First-principles data

| Compound | Space group | System | Theory | Remark | Result |
|---|---|---|---|---|---|
| In3AsSb2 | Imm2 | (010) surface, 6.8 Å film | HSE | - | ionization potential (IP) 5.11 eV |
| MgSnSSe | R3m | (11-20) surface, 5.9 Å film | DFT-LDA | - | avg. NN distance rNN 2.541 angstrom; vertical distance between the film's topmost and bottommost nuclei 4.797 angstrom; shortest nearest-neighbor distance 2.454 angstrom |
| CSi4 | P1 | - | GGA-PBE | - | D_calc 2.618 g cm⁻³; avg. NN distance rNN 2.049 angstrom; mean nearest-neighbour (NN) distance of carbon for a coordination number of 4 1.977 angstrom |
| tungsten molybdenum oxide WMoO6 | P4mm | - | GGA-PBE | - | formation energy per atom -2.03 eV atom⁻¹ |
| (001)-oriented orthorhombic platinum monogermanide surface | - | slab thickness = 9.3 Å | GGA-PBE | - | DOS near EF (about ±0.2 eV) 0.462 states/eV per atom |
| NaInSe2 | R-3m | As substituting for Se, 1 in 14 | GGA-PBEsol | - | computed largest gap near EF 0.802 eV; computed HOMO-LUMO energy gap ΔEHL 0.000 eV |
| TeS3 | Im-3m | Se_Te, 1-in-8 replacement | GGA-PBE | - | ΔE_sub -0.02 eV |
| LaCo2Ge | R-3m | (11-20) surface, 6.1 Å film | GGA-PBE | - | computed E_gap 0.00 eV |
| lead titanium tin oxide Pb2TiSnO6 | Pmm2 | V_O (q = 0) (site 1 of 5), relative to the pure elements, supercell of 30 atoms | PW91 | doubtful: it includes the strain energy of another functional's geometry | formation energy E_f 4.58 eV |
| (111)-oriented δ-titanium hydride surface | Fm-3m | slab thickness = 7.7 Å | GGA-PBEsol | doubtful: it includes the strain energy of another functional's geometry | surface energy γ 1.60 J/m^2 |
| Cu2Sb | P4/nmm | neutral Sb vacancy, 24-atom cell, Sb-rich | GGA-PBEsol | - | formation energy E_f 1.88 eV |
| Ti2Sn2S7Se | Cm | two-dimensional (2D) nanosheet, layer count 2 | DFT-LDA | - | DOS near EF (about ±0.2 eV) 0.191 states/eV per atom |
| indium gallium aluminum arsenide InGaAlAs3 | Imm2 | (010) facet, slab thickness = 6.2 Å | GGA-PBEsol | - | conduction band minimum below the vacuum level 4.85 eV |
| gallium(II) sulfide | R-3m | two-dimensional (2D) nanosheet, 1 monolayer | PBE+D4 | doubtful: it includes the strain energy of another functional's geometry | formation energy per atom -0.66 eV atom⁻¹ |
| Na2Ga2Si3GeO12 | P1 | - | MACE-MPA-0 (machine-learned potential) | - | transverse elastic wave velocity in the polycrystal 3.854 km/s; Debye temperature (elastic) 570.9 K |
| Ga2TeSe | - | two-dimensional (2D) nanosheet | HSEsol | doubtful | conduction band minimum below the vacuum level 3.78 eV |
| (11-20)-oriented Sn2GeSeTe2 surface | P3m1 | slab thickness = 8.5 Å | DFT-LDA | - | conduction band minimum below the vacuum level 4.06 eV |
| Pt3PdGeSi3 | Pm | neutral Pt vacancy (next to 1 Ge, 2 Pd, 2 Pt and 5 Si), 32-atom cell, from the pure elements | r²SCAN+rVV10 | doubtful: it includes the strain energy of another functional's geometry | formation energy E_f 2.38 eV |
| (010)-oriented Ru2PAs surface | Pmn21 | slab thickness = 11.2 Å | WC | - | work function φ 4.57 eV |
| TaSiC2 | P3m1 | In_Ta, 1-in-9 replacement | SCAN | - | DOS near EF (about ±0.4 eV) 0.291 states/eV per atom |
| (100)-oriented intermetallic WMo surface | C2/m | slab thickness = 13.3 Å | vdW-DF-cx | - | work function φ 4.37 eV |
| Sc3Al2N5 | C2/m | - | r²SCAN | - | formation energy per atom -1.77 eV atom⁻¹ |
| AuCu3-type YSn3 | Pm-3m | Y_Sn (q = 0), supercell size: 32 atoms | GGA-PBE | - | DOS near EF (about ±0.4 eV) 0.550 states/eV per atom |
| BiSbSe3 | R3m | V_Se (q = 0) (next to 3 Bi), supercell size: 35 atoms | PBE+D3(BJ) | - | average nearest-neighbor outward relaxation at the defect site -0.149 angstrom; largest host-atom relaxation distance 0.183 angstrom |